AbA-BcB-CbC-BcB-stacked 4-layer MoS₂, sites lettered from the bottom, anions in capitals by rev-vdW-DF2 with spin-orbit coupling (remark: not checked against measurements) => CBM weight on layer 1 from the bottom 21 %, CBM weight on layer 2 from the bottom 36 %, CBM weight on layer 3 from the bottom 30 %, CBM weight on layer 4 from the bottom 14 %
vapor-phase elimination of atomic F from IF₆ to give IF₅ by CCSD(T)//ωB97X-D3(BJ) (remark: not checked against measurements) => bond cleavage energy at 0 K 0.86 eV
4H-SiC(0001):H (one H on every first-layer Si), O atom (in OH; bonded to H, and to Si of the surface; donating an H bond to N) of reacted N2O (split into N2 (with no bond to the surface) and OH (with H from the slab, on Si)), coverage 1.02 per nm² by r2SCAN ΔSCF on r2SCAN+rVV10 geometries (remark: not checked against measurements; other products may be lower) => O 1s BE shift (reference: O attached to N in N₂O vapor) -4.63 eV, initial-state term of ΔEB(O 1s) relative to O attached to N in N₂O gas -2.38 eV, final-state effect on the O 1s core-electron binding energy shift from O bonded to N in gaseous N₂O -2.25 eV
gas-phase reaction Al(N(CH3)2)2(MeCp) → Al(N(CH3)2)(CH3N)(MeCp) + CH3 by optB88-vdW//PBE0-D3(BJ) (remark: not checked against measurements) => reaction enthalpy ΔrH at T = 298 K 329.3 kJ/mol
amorphous In-Ga-Zn-O (In:Ga:Zn = 1:2:1), O atom (of a hydroxyl; neighbours Ga at 2.05 Å (which has 4 O), Zn at 2.07 Å (4 O), In at 2.28 Å (5 O); H at 0.970 Å; 0.97 Å from the defect) at interstitial H (charge -1; as a hydroxyl; nearest metals Ga at 2.3 Å, Zn at 2.3 Å, In at 2.6 Å, Ga at 2.8 Å and Ga at 3.0 Å) by LAK ΔSCF on r2SCAN geometries (remark: a learned potential made the glass; it may ionize in a larger cell; metals trap two of the electrons, and in HSE06 such forms are almost never as stable as charge +1; without the cell's charged background, about 0.2 eV higher per unit of positive charge) => O 1s core-level shift (CLS) from the mean O binding energy in the pristine film 2.05 eV
Mg at the Σ5(001) twist GB in fcc Cu, 1.56 solute atoms per nm² by r²SCAN (remark: this method missed its lab check) => impurity segregation energy at its preferred segregation site, relative to its preferred site in bulk copper (negative if bound) -0.47 eV
non-crystalline InGaZnO₄ formed by cooling at 3 kelvin per picosecond, O atom (bonded to 1 In and 2 Ga; to 2 In and 2 Ga without the defect; 3.35 Å from the defect) at an O vacancy (charge +2; the missing O was bonded to 3 Ga; nearest metals Ga at 1.7 Å, Ga at 2.1 Å, Ga at 2.7 Å, Ga at 2.7 Å and In at 3.3 Å) by HSE06 on r2SCAN geometries (remark: such values missed their lab check; a learned potential made the glass; includes a lasting rearrangement of the glass) => NQCC C_Q for ¹⁷O 3.67 MHz
bixbyite In2O3 (Ia-3), vacancy of In, charge -3, on the In site with 6 O at 2.18 Å, atom: In with 6 O at 2.08 to 2.31 Å, 3.3 Å from the defect by r2SCAN ΔSCF (remark: such values missed their lab check, which had only other elements) => ΔEB(In 3d) relative to the same site in the perfect lattice -1.27 eV, In 3d XPS chemical shift vs. the mean of all indium sites in the defect-free crystal -1.25 eV, initial-state component of the indium 3d XPS chemical shift, referenced to the same crystallographic site in the defect-free host -1.27 eV, final-state contribution to the In 3d core-level shift relative to the same site in the perfect crystal 0.00 eV
gas-phase abstraction Rh(C2H4)2(acac) + CH3 → Rh(CH3C(O)CHC(CH2)O)(C2H4)2 + CH4, acac: acetylacetonate by PW6B95-D3(BJ)//ωB97X-D3(BJ) (remark: the same calculation in ωB97M-V missed its lab check on activation energies) => ΔH‡(298 K) relative to separated reactants on the doublet surface 28.8 kJ/mol
CrOCl(NH₂)⁺ formation from gaseous CrO₂Cl(NH₂)⁺ by neutral loss of O by ωB97M-V//ωB97X-D3(BJ) (remark: not checked against measurements; unsure, as CCSD(T) disagrees; the double hybrid and the other functionals disagree; spin-contaminated) => reaction energy for dissociation at 0 K 2.85 eV
gas-phase reaction [Ga(OH)]2 → 2 Ga(OH) by ωB97M-V//PBE0-D3(BJ) (remark: not checked against measurements) => 298 K dissociation enthalpy 112.2 kJ/mol, free energy change ΔG for the reaction at 298 K, 1 bar 64 kJ/mol, free energy change ΔG for the reaction at 500 K, 1 bar 30 kJ/mol, free energy change ΔG for the reaction at 700 K, 1 bar -2 kJ/mol
amorphous oxide of In and Zn in the atomic ratio 1:1, In atom (neighbours O at 2.09, 2.12, 2.19, 2.19 and 2.20 Å; nearest metal Zn at 3.04 Å; 2.13 Å from the defect) at an O vacancy (charge +1; the missing O was bonded to 2 In and 2 Zn; nearest metals Zn at 1.9 Å, In at 2.0 Å, In at 2.1 Å, Zn at 2.3 Å and Zn at 3.1 Å) by HSE06 on r2SCAN geometries (remark: a learned potential made the glass; it may ionize in a larger cell; this form is never the stable one in HSE06) => s contribution to the local spin moment in the PAW sphere 0.017 electrons, p-projected spin density integrated over the atomic PAW sphere 0.018 electrons, atomic d spin population ρd within the PAW radius 0.010 electrons
bare Ru(0001), reaction HfCp(NMe2)3 → Hf(C5H5)(NMe2)2* + NMe2* (HfCp(NMe2)3 = (cyclopentadienyl)tris(dimethylamido)hafnium) at a full inhibitor layer of thiophene (bound by thiophene → C4H4S*; 2.5 per nm²), 1.57 nm² cell, gas at 10 Pa by transition-state theory on rev-vdW-DF2//r2SCAN+rVV10 (remark: not checked against measurements; the product can fall back, so it assumes a further step that takes 1 s; with estimated vibrations) => log10 of the net rate per site in s⁻¹ at 150 °C, ignoring competing reactions -29.1, log10 of the net rate per site in s⁻¹ at 250 °C, ignoring competing reactions -27.5, log10 of the net rate per site in s⁻¹ at 350 °C, ignoring competing reactions -26.3
gaseous CoCp(CO)(N2), name: carbonyl(cyclopentadienyl)(dinitrogen)cobalt by PBE0-D3(BJ)//ωB97X-D3(BJ) (remark: the double hybrid and the other functionals disagree; a ground state's spin is unsure) => vertical ionization energy 6.93 eV
intermediate species in the vapor-phase oxidative addition PtCl₂(CO) + H₂ → PtH₂Cl₂(CO), singlet, with both the old and the new bonds by r2SCAN-D4//ωB97X-D3(BJ) (remark: not checked against measurements) => 298 K enthalpy referenced to the isolated reactants -65.5 kJ/mol
the aqueous cleavage of the Si-C bond of Si(CH3)3-CH3 (a cluster model of a low-k organosilicate) by HF, 3 further explicit waters, etchant at 1 mol/L, direct path with no adduct by ωB97M-V/SMD//B3LYP-D4 (remark: this method missed its lab check) => ΔGRC relative to isolated reactants (T = 25 °C) 27.2 kJ/mol, Gibbs free energy change from the isolated reactants to the first transition state, which involves hydrogen transfer, at 25 °C 161.2 kJ/mol, ΔG(INT) vs. separated reactants (bond intact, 25 °C) 143.8 kJ/mol, Gibbs energy of the second transition state relative to the separated reactants (Si-F forms and Si-C breaks, 25 °C) 150.9 kJ/mol, G(product complex) − G(separated reactants) at 25 °C -92.0 kJ/mol
ferroelectric LiTaO₃ (R3c, No. 161), copper at the lithium position by HSE06 (remark: this method missed its lab check on levels) => zero-phonon line energy E_ZPL for capture of a hole by the defect with charge 0 3.10 eV, dFC (hole capture, initial charge state 0) 1.36 eV, average vibrational quantum for hole capture by a center of charge 0 52 meV, Huang–Rhys factor S (lower bound, hole capture, q = 0) 26.2, classical energy barrier for hole capture by multiphonon emission at charge 0 0.56 eV, emission peak energy for radiative hole capture in charge state 0 1.74 eV
the gas-phase dissociation Mo(C6H6)(CO)2 → Mo(CO)2 + C6H6 by PBE0-D3(BJ)//ωB97X-D3(BJ) (remark: not checked against measurements; a ground state's spin is unsure) => bond cleavage energy at 0 K 2.89 eV
isolated N adatom on the clean (001) surface of tetragonal β-Mo₂N-type W₂N by RPBE (remark: the same calculation in r2SCAN+rVV10 missed its lab check on barriers; the adatom is metastable, as it's lower once it enters or rearranges the surface; the surface is metastable, as it has a lower form) => hopping barrier along the easiest diffusion direction 0.551 eV, hopping barrier in the direction with the second-lowest diffusion barrier 0.876 eV
the gas-phase ion-pair formation e⁻ + CHF2CF2CH2F → CHF2CF2CH2⁺ (rearranged) + F⁻ + e⁻, parent molecule: 1,1,2,2,3-pentafluoropropane by PBE0-D3(BJ)//ωB97X-D3(BJ) (remark: not checked against measurements) => 0 K thermochemical limit for the reaction 9.22 eV
isolated neutral As–Ta atom pair, lowest electronic state found, relative to the separate atoms by scalar-relativistic PBE0 (remark: not checked against measurements) => energy relative to the separated atoms at R = 0.8 Å 481.5 eV, energy relative to the separated atoms at R = 0.9 Å 294.7 eV
IrO₂ (P4₂/mnm, No. 136), copper at the oxygen position by r²SCAN (remark: a structure wasn't relaxed in its final electronic state) => q_Bader(Cu) 0.51 e, μ(Cu) 0.0 Bohr magnetons, defect relaxation volume 6.0 Å^3, shortest Cu-O interatomic distance 2.04 angstrom, shortest Cu-Ir interatomic distance 2.27 angstrom
HfO2 (Pca21), F on O's site next to F on O's site, in its lowest form at each charge by HSE06 (remark: the pair may not be bound; not checked against measurements) => CTL (+2/0) referenced to the valence band edge, cell volume changed hydrostatically by -1.5% 5.218 eV, CTL (+2/0) referenced to the valence band edge, cell volume changed hydrostatically by +1.5% 5.206 eV, defect level E(+2/0) − Ev, (001) biaxial strain of -2% 5.120 eV, ε(+2/0) − E_VBM under [100] uniaxial stress at -1% strain 5.183 eV, ε(+2/0) − E_VBM under [100] uniaxial stress at +1% strain 5.233 eV
the gas-phase dissociative ionization e⁻ + SeH(OMe) → Se(OMe)⁺ + H + 2 e⁻ by ωB97M-V//ωB97X-D3(BJ) (remark: not checked against measurements) => 0 K thermochemical limit for the reaction 11.66 eV
amorphous Si2N2O with 1.7 NH2, 3.4 OH and 3.4 NH per nm², etch step (*O)SiF3 + HF(g) → *OH + SiF4(g) (HF breaking the last Si-O back bond; once the site has reacted with 2 HF; the site also has a dative bond to *NH2), at the Si that starts bonded to F at 1.64, F at 1.64, F at 1.67, N at 1.75 and O at 1.77 Å, whose 1.77 Å bond breaks, 1.18 nm² cell by r2SCAN+rVV10 (remark: its edge-sharing tetrahedra may be unusually reactive; one patch of a glass that a learned potential made; one site of one small amorphous model; other bonds change too; the reference surface relaxed to a lower form; the surface is metastable, as it has a lower form) => top of the slab's occupied states relative to vacuum at the end of the step, with any evolved gas removed -5.28 eV, lowest unoccupied energy level of the slab relative to vacuum after the reaction step and removal of any gaseous product -1.00 eV, change in supercell dipole along the outward surface normal, from the pre-reaction surface to the post-reaction surface free of gaseous products 0.53 e Å
amorphous In-Zn oxide (In:Zn = 1:2), In atom (bonded to 6 O; 3.66 Å from the defect) at an O vacancy holding one H (charge +1; as H on metal; the missing O was bonded to 2 In and 2 Zn; nearest metals Zn at 1.9 Å, In at 2.1 Å, In at 2.3 Å, Zn at 2.9 Å and Zn at 3.5 Å) by r²SCAN (remark: such values missed their lab check, which had only other elements; a learned potential made the glass) => ¹¹⁵In quadrupolar coupling constant C_Q 279 MHz, quadrupole asymmetry parameter η 0.43
gaseous Ga(SiMe3)Cl2, name: dichloro(trimethylsilyl)gallium by binary-encounter-Bethe (BEB) theory on Hartree-Fock orbitals with an ωB97M-V threshold (remark: not checked against measurements) => peak value of the total electron ionisation cross-section Q_ion 20.4 Å², position of the maximum in the electron ionisation cross-section 72 eV
the transition state of the gas-phase oxidative addition Rh(acac)(cod) + SiH4 → RhH(SiH3)(acac)(cod), singlet path; acac: acetylacetonate, cod: 1,5-cyclooctadiene by ωB97X-D3(BJ) => length of the breaking Si–H bond 1.55 angstrom, Mayer bond order of the breaking Si–H bond 0.68, Rh-Si distance (forming bond) 2.64 angstrom, Mayer bond index for the forming Rh-Si bond 0.38, Rh-H distance (forming bond) 1.83 angstrom, Mayer bond index for the forming Rh-H bond 0.27
Cd adatom on free-standing tetravacancy graphene (missing one C and its 3 nearest neighbours) by r2SCAN+rVV10 (remark: not checked against measurements; the saddle is unconfirmed) => through-plane migration barrier across the sheet from the landing site 1.22 eV
the third transition state in the aqueous oxidation of the Si-Si bond of SiH2(OH)-Si(GeH3)3 (a cluster model of SiGe) by H2O2, 3 further explicit waters, etchant at 1 mol/L, multistep oxidation; at this point: Si-O forms, Si-Si breaks, O-O breaks and 2 H transfers by ωB97M-V/SMD//B3LYP-D4 => Si–Si(leaving group) Wiberg bond index 0.65, IAO charge on the central Si atom 1.03 e, IAO partial charge of the leaving silicon atom -0.04 e
gas-phase reaction [Sc(SMe)3]2 → 2 Sc(SMe)3 by CCSD(T)//PBE0-D3(BJ) (remark: not checked against measurements) => 298 K dissociation enthalpy 282.0 kJ/mol
LaCu2Sn2 (P4/nmm), r2SCAN structure by PBEsol + Boltzmann transport with a constant mean free path (remark: not checked against measurements) => transverse orbital magnetoresistance Δρ/ρ at Bλ = 100 T nm (averaged over three axes) 4.4 %, transverse orbital magnetoresistance Δρ/ρ at Bλ = 1000 T nm (averaged over three axes) 76 %, orbital LMR at B × MFP = 100 T nm (mean of three axes) 2.3 %, orbital LMR at B × MFP = 1000 T nm (mean of three axes) 30 %